Calculated properties

calcium vanadium manganese phosphide CaVMnP2 (I-4m2) / rVV10 (remark: doubtful: it relaxed to a cell whose proportions differ from the given one's by over 8%; without LO-TO splitting) / highest phonon wavenumber at q = 0 (without LO–TO splitting) 366 1/cm
Ag3AuSb4Te4 (P-1), P-1 configuration, 50% heteroatomic pairs / PET-OMat-S (machine-learned potential) / ΔEf -0.04 eV/atom
Cd3Hg3Se2Te4 (Cm) / r²SCAN0 / calculated smallest direct gap 1.392 eV
lead zinc telluride Pb3Zn4Te7 (Cm) / DFT (r2SCAN) / ΔEf -0.41 eV/atom